{"compound": "Ba3CdIrO6", "space_group": "R-3c", "method": "r2SCAN", "avg. Bader charge (Ba) [e]": 1.54, "avg. Bader charge (Cd) [e]": 1.16, "avg. Bader charge (Ir) [e]": 1.63, "avg. Bader charge (O) [e]": -1.24}